{"compound": "pristine W(110)", "system": "reaction HfCpCl3 → Hf(C5H5)Cl2* + Cl* (HfCpCl3 = trichloro(cyclopentadienyl)hafnium) at a full inhibitor layer of acetic acid (bound by AcOH → C2H3O2* + ½ H2; 7.4 per nm²), less one molecule per cell,, 1.48 nm² periodic slab, gas held at 10 Pa", "method": "transition-state theory on r²SCAN+rVV10", "remark": "not checked against measurements; its electronic state is in doubt; the inhibitors move aside, over an unknown barrier; with estimated vibrations", "log10 of the attempt frequency for reaction from the adsorbed state in s⁻¹ at 250 °C": 12.2, "log10 of the forward rate constant from the adsorbed state (s⁻¹) at 250 °C": -10.3}